OsNa2Cl6 in R-3 by LDA => net magnetization 0.22 Bohr magnetons per atom
CoPtNi2 in I-4m2 by r2SCAN => net magnetization 0.98 Bohr magnetons per atom